DFT results

When Fe on N's site in Nb4N3 [I4/mmm] (the lowest of the inequivalent sites, rich limits set by the pure elements or spontaneous vacancies, ignoring other compounds) is calculated with optB86b-vdW on r²SCAN geometries (remark: not checked against measurements), the defect formation energy of dissolved Fe, Nb-rich chemical potentials, bulk Fe reference is 2.81 eV and the defect formation energy of dissolved Fe, N-rich chemical potentials, bulk Fe reference is 5.49 eV.
When the Taᵢ defect in zirconium diboride [P6/mmm, hexagonal] is calculated with r2SCAN (remark: not checked against measurements; may not be converged with the cell's size), the dissolution energy of Ta, referenced to bulk Ta is 13.09 eV.
We ran optB86b-vdW on r²SCAN geometries on the Cr_Al defect in platinum dialuminide [Fm-3m, cubic] (remark: not checked against measurements) and found that its defect formation energy of dissolved Cr, chemical potentials fixed by bulk Cr and bulk Al is 1.93 eV.
We ran PBE0-D3(BJ) on r²SCAN+rVV10 geometries on one H2 molecule in non-crystalline LaAlO₃ (at one cell's lowest site, centred 2.38 Å from the nearest atom of the undisturbed glass, closest contact H to O 2.18 Å) (remark: not checked against measurements; a learned potential made the glass; a lower site may be missing) and found that its solution energy E_sol (gas-phase reference, negative = bound) is -0.01 eV.
We ran r²SCAN+rVV10 on rescaled r²SCAN geometries on the V_Si–He complex in cobalt disilicide [Fm-3m, cubic] (He next to 7 Si and 6 Co, including the vacancy's formation, He taken from He gas, removed Si referred to the pure element) (remark: not checked against measurements; a site further from the vacancy may bind it more) and found that its E_sol (no ZPE) is 4.45 eV and its solution energy E_sol with r²SCAN ZPE is 4.57 eV.
When Rh on Si's site in NbSi2 [P6222] (rich limits set by the pure elements or spontaneous vacancies, ignoring other compounds) is calculated with PBEsol on r²SCAN geometries (remark: not checked against measurements), the defect formation energy of dissolved Rh, Nb-rich chemical potentials, bulk Rh reference is 0.31 eV and the defect formation energy of dissolved Rh, Si-rich chemical potentials, bulk Rh reference is 1.30 eV.
When silver interstitial in amorphous GeSe (charge +1, Fermi level at mid-gap, mean over cells' lowest sites) is calculated with HSE06 on r²SCAN geometries (remark: not checked against measurements; a learned potential made the glass), the insertion energy relative to an isolated Ag atom is -2.35 eV.
We ran r2SCAN on P trapped at a vacancy of Ta in TaN [P-62m] (the lowest of the inequivalent Ta sites, P next to 3 N, including the vacancy's formation, P taken from P2 gas, removed Ta referred to the pure element) (remark: not checked against measurements) and found that its E_sol (no ZPE) is 3.39 eV and its ZPE-corrected solution energy is 3.44 eV.